Simulation summary

compound & case & theory & remark & result \\
\hline
the reaction Ir(cyclo[CCH2CH2CHCHCH2CH2CH])(EtCp)* → Ir(EtCp)* + cyclo[CCH2CH2CHCHCH2CH2CH]* on Ir(211) & - & r2SCAN+rVV10//rev-vdW-DF2 & the same calculation in rev-vdW-DF2 missed its lab check; an adsorbate's ring lies on the surface, and has nearly left its metal; the saddle has no imaginary mode on a rigid slab & activation barrier from the adsorbed reactant 0.18 eV \\
reaction SiH$_3$Cl* → SiH$_3$* + Cl* on Si-terminated tetragonal WSi$_2$(112) precovered with 4.8 CH$_3$ per nm² & in-plane cell area 1.24 nm² & r2SCAN+rVV10//rev-vdW-DF2 & the same calculation in rev-vdW-DF2 missed its lab check on clean surfaces' barriers; the barrier may be too high, as the path starts above the reactants' lowest state; the surface itself rearranges; the layer rearranges into a higher form than its reference, and a lower one may exist; DFT didn't follow the whole path & activation barrier from the adsorbed reactant 1.75 eV; reverse activation barrier from the separately adsorbed products 1.42 eV; energy of the transition state relative to the gas-phase reactant 1.50 eV \\